Computed values

According to r²SCAN+rVV10, Ca5Sb2As in Pnma has an average atomic basin volume of calcium from Bader analysis of 16.0 Å3, an average atomic basin volume of antimony from Bader analysis of 51.9 Å3 and an average atomic basin volume of arsenic from Bader analysis of 43.9 Å3.